We ran r2SCAN+SOC on the TiFeCoGa (110) surface (space group F4̄3m) (4.1 Å film) (remark: doubtful) and found that its net spin moment is 0.42 μB/atom. We ran HISS on a 2D sheet of GaSF (space group R3m) (2 layers) (remark: doubtful) and found that its electron affinity (EA) is 2.86 eV. We ran r2SCAN+rVV10 on the BaSrCuGe (112̄0) surface (space group R3m) (6.5 Å film) and found that its surface formation energy is 0.70 J m-2. When a 2D sheet of TaSe₂H (space group R3m) (2 layers) is calculated with HSE12s, the VBM depth below vacuum is 6.28 eV. We ran r²SCAN on the RbLi₂F₃ (100) surface (space group I4/mmm) (3.9 Å film) and found that its surface formation energy is 0.46 J m-2. When neutral S on the Cu site in ZrCuGaS₃ (space group Cmcm) (36-atom cell, from the pure elements) is calculated with GGA-PBEsol, the formation energy is 1.68 eV. When Mg₂SeIBr (space group C2/m) is calculated with LDA, the ΔE_f is -1.65 eV atom⁻¹. When the (110) surface of GaTaO4 (space group Pnc2) (8.5 Å film) is calculated with r²SCAN, the surface formation energy is 1.49 J m-2. When Zn₆Se₅Te (space group P31m) is calculated with OFR2, the harmonic mean of the directional hole effective masses is 0.287 m_0. We ran PET-MAD-S 1.6 (machine-learned potential) on a P dopant on an As site in RuPdAs (space group F4̄3m) (1 in 16) and found that its energy of substitution is -0.83 eV. We ran r2SCAN+D3(BJ)-ATM on O substituting for N (site 2 of 4) in ZrTi2N3 (space group P-3m1) (1 in 24) (remark: doubtful: it includes the strain energy of another functional's geometry) and found that its energy of substitution is -1.71 eV. When a neutral Y-site vacancy (9-fold site) in Y₂I₃ (space group C2/m) (30-atom cell, I-rich) is calculated with r2SCAN+D3(BJ), the formation energy is -1.99 eV. We ran r²SCAN on a P dopant on a Si site (site 4 of 5) in Mo₂Si₅C₇ (space group R3m) (5% P) and found that its DOS near E_F (about ±0.4 eV) is 0.240 states/eV per atom. When Au6Cu3Ga2 (space group P-1) is calculated with MACE-MPA-0 (machine-learned potential), the G_H is 19.95 GPa, the isotropic Young's modulus in the Voigt–Reuss–Hill (VRH) scheme is 56.50 GPa, the Poisson's ratio (Voigt–Reuss–Hill average) is 0.416, the longitudinal wave velocity of the polycrystalline aggregate is 3.148 km/s, the shear sound speed (polycrystalline) is 1.192 km/s and the elastic Debye temperature θ_D is 158.9 K. When LaY₃Zn₃Ga (space group R3m) is calculated with PET-OMat-S (machine-learned potential), the G_H is 29.68 GPa, the isotropic Young's modulus in the Voigt–Reuss–Hill (VRH) scheme is 75.21 GPa, the frequency of the highest optical mode at Γ in the computed cell is 145.1 cm^-1, the enthalpy of mixing ΔH_mix from the R3̄m end members La₄Zn₃Ga and Y₄Zn₃Ga is 17.12 meV/atom, the Poisson's ratio (Voigt–Reuss–Hill average) is 0.267 and the longitudinal wave velocity of the polycrystalline aggregate is 4.000 km/s. We ran WC on the L10 FeNi (110) surface (8.7 Å film) and found that its WF is 4.28 eV. When the (100) surface of Ca2NbN3 (space group C2/c) (9.2 Å film) is calculated with HSE06, the surface formation energy is 1.28 J m-2. When the BeCd₂ZnS₄ (112̄0) surface (space group R3m) (5.8 Å film) is calculated with PET-OMat-S (machine-learned potential), the surface formation energy is 0.28 J m-2. We ran HSE06 on an As dopant on a Ge site in cubic antiperovskite Ca₃GeO (1 in 8) (remark: doubtful: it includes the strain energy of another functional's geometry) and found that its energy of substitution is -0.47 eV. We ran HSE06 on the SnGeTe₂ (100) surface (space group Fdd2) (19.4 Å film) and found that its electron affinity (EA) is 4.13 eV. We ran GGA-PBEsol on CrCo5 (space group Amm2) (remark: doubtful; without LO-TO splitting) and found that its top zone-centre optical mode is 310 cm^-1. When neutral Rh on the Ga site in RhPt₂Ga₂ (space group P3̄m1) (45-atom cell) is calculated with r2SCAN-L, the DOS near E_F (about ±0.4 eV) is 0.393 states/eV per atom. When the (100) surface of BaMg2Si2 (space group I4/mmm) (11.5 Å film) is calculated with MVS (remark: doubtful), the DOS near E_F (about ±0.2 eV) is 0.301 states/eV per atom. When the In₂GaAlTe₄ (100) surface (space group C2) (10.5 Å film) is calculated with r2SCAN+rVV10+SOC (remark: doubtful: it includes the strain energy of another functional's geometry), the surface formation energy is 0.41 J m-2.